formula  symmetry  functional  remark  magnetic moment per atom [μ_B/atom]
monoclinic CoSnBr₅F  P2₁  r2SCAN+U  the magnetic order is undecided  0.00
orthorhombic copper iron selenide CuFeSe₂  Pna2₁  r2SCAN  -  0.00